{"compound": "(010) ordered Hf0.5Zr0.5 surface", "space_group": "Pmma", "method": "r²SCAN+rVV10", "γ_surf [J/m²]": 2.08}
{"compound": "IrSeI", "space_group": "P63mc", "method": "vdW-DF3-opt2", "volume [Å^3/atom]": 24.5}
{"compound": "Na2Hg3S4", "space_group": "Pbca", "method": "HSE", "calculated smallest valence-to-conduction band separation at the same k-point [eV]": 2.22}
{"compound": "La2O2Te", "space_group": "I4/mmm", "method": "HSE", "calculated bandgap [eV]": 2.82}